Calculated properties

compound & symmetry & theory & remark & highest optical phonon frequency at Γ [cm⁻¹] \\
\hline
Mn₄Al₃Ge & P4/mmm, no. 123 & PET-OMat-S (machine-learned potential) & doubtful: it relaxed to a cell whose proportions differ from the given one's by over 8%; without LO-TO splitting & 333 \\